First-principles data

monoclinic SrC2 [C2/c, no. 15] was studied in r²SCAN, where its formation energy equals -0.04 eV/atom. In the lab, SrC2 (I4/mmm) shows a formation enthalpy of -18 kcal/mol (298 K).
LiRh2O4 [Fd-3m] was studied in PBEsol, where its bulk modulus equals 118 GPa.
Within the learned potential PET-MAD, at its own relaxed structure and not DFT's, tetragonal Bi2AgCa [P4/nmm, no. 129] is found to have a volume in a learned potential, at its own relaxed structure of 27.07 Å³ per atom, a formation energy in a learned potential, at its own relaxed structures of -0.456 eV per atom and an energy above rivals in a learned potential, at its own relaxed structures of 32 meV per atom.
MgMoCo [Pnma] was studied in r²SCAN, where its net magnetic moment equals 0.00 μB/atom.
triclinic Li3WO5H [P-1, no. 2] was studied in r²SCAN, where its net magnetic moment equals 0.00 μB/atom.
Within r²SCAN+U, tetragonal Cr2CuO4 [I4_1/amd, no. 141] is found to have a spin polarisation of a current along its best direction of 0.00 %, a largest altermagnetic splitting of 0.00 eV, a mean altermagnetic splitting of 0.000 eV and a lead of the best altermagnetic order over the best other of -4.4 meV per magnetic atom.
Within r²SCAN, the (001) face of tetragonal Al3Li2AsS4 [I-4m2, no. 119] (remark: may be polar) is found to have a surface energy of 1.33 J/m2.
Within r²SCAN+rVV10, RaTe3 [P-421m] is found to have a formation energy of -1.05 eV/atom.
Within r²SCAN, TiIn2Ge [I4/mmm] (remark: the magnetic order is undecided) is found to have a largest atomic moment of 0.27 μB, a magnetisation of 0.04 T, a size of the spin polarisation at Fermi level of 7 % and a lead of parallel spins over the best other order of 2 meV per magnetic atom.
rhombohedral MgZrS3O12 [R3c, no. 161] was studied in r²SCAN, where its volume equals 14.6 Å³/atom.
Y3VPd12 [Im-3m] was studied in r²SCAN, where its volume equals 16.5 Å³/atom.
Within r²SCAN+rVV10, LaMn2SnBi5 [R3m] (remark: the magnetic order is undecided) is found to have a net magnetic moment of 0.39 μB/atom.
orthorhombic Fe2MnB2 [Cmmm, no. 65] was studied in r²SCAN, where its largest atomic moment equals 3.30 μB, its magnetisation equals 1.77 T, its size of the spin polarisation at Fermi level equals 67 % and its lead of parallel spins over the best other order equals 45 meV per magnetic atom.
monoclinic KSr2Be2BC6O18 [C2, no. 5] was studied in r²SCAN, where its volume equals 11.5 Å³/atom.
monoclinic Bi2Ge2S5 [P2_1/m, no. 11] was studied in r²SCAN+rVV10, where its density equals 5.66 g/cm³, its energy above competing phases equals 60 meV/atom and its cohesive energy equals 3.50 eV/atom.
monoclinic Mn2CaGeN4 [P2_1/c, no. 14] was studied in r²SCAN, where its volume equals 11.3 Å³/atom.